Compound & System & Method & Remark & C_Q(¹⁷O) [MHz] & Electric-field-gradient (EFG) asymmetry η \\
\hline
low-density amorphous InGaZnO$_4$ (5.24 g/cm³) & O atom (bonded to 2 In and 2 Zn; 3.78 Å from the defect) at interstitial H (charge +1; as a hydroxyl; nearest metals Ga at 2.4 Å, Zn at 2.4 Å, In at 3.1 Å, Ga at 3.3 Å and Ga at 3.3 Å) & r2SCAN meta-GGA & such values missed their lab check; a learned potential made the glass & 2.48 & 0.55 \\